With r²SCAN, we obtain for InCrO4F (space group C2/m) a hole effective mass along [010] of 2.9 m_0, a hole effective mass at 2° from the c* axis of 3.4 m_0 and a hole effective mass at 2° from the a axis of 12 m_0.

With r2SCAN+U, we obtain for ScCrTeO6 (space group P-31c) an effective hole mass parallel to the ab plane of 3.9 m_0 and a mh* (∥ c) of 4.8 m_0.

With r²SCAN, we obtain for Ca10(CO3)(PO4)6 (space group P1) a hole effective mass at 3° from [01−1] of 50 m_0.

Calculations on Na2Pb(OH)6 (space group R-3) with r2SCAN+rVV10 yield an effective hole mass parallel to the ab plane of 5.1 m_0 and a mh* (∥ c) of 9.1 m_0.

Calculations on Cs4LaAc3S8 (space group R-3m) with r2SCAN+rVV10 yield an effective hole mass parallel to the ab plane of 1.8 m_0 and a mh* (∥ c) of 2.3 m_0.

Calculations on CaCd4O5 (space group I4/m) with r²SCAN yield an effective hole mass parallel to the ab plane of 2.5 m_0 and a mh* (∥ c) of 0.74 m_0.

With r2SCAN+rVV10, we obtain for C9H8N3O5SV (space group P21/m) a hole effective mass along [010] of 2.4 m_0, a mh* (⊥ ab plane) of 2.6 m_0 and an effective mass of holes in the a direction of 21 m_0.

With r²SCAN, we obtain for RbSc(SO4)2 (space group P-3m1) an effective hole mass parallel to the ab plane of 4.0 m_0 and a mh* (∥ c) of 5.4 m_0.

Calculations on KPb2CrBr8 (space group P2/m) with r2SCAN+U+rVV10 yield a hole effective mass at 13° from the c* axis of 0.71 m_0, a hole effective mass at 13° from the a axis of 1.6 m_0 and a hole effective mass along [010] of 5.4 m_0.

With r2SCAN+rVV10, we obtain for C4H12Cl2PdS2 (space group P21/c) an effective mass of holes in the a direction of 13 m_0.

With r2SCAN+rVV10, we obtain for Ca2TeS (space group P63/mmc) an effective hole mass parallel to the ab plane of 0.53 m_0 and a mh* (∥ c) of 1.3 m_0.

Calculations on RbBe2AsH2 (space group Cmcm) with r²SCAN yield an effective mass of holes in the a direction of 0.55 m_0, a mh* (∥ c) of 1.7 m_0 and a hole effective mass along [010] of 2.8 m_0.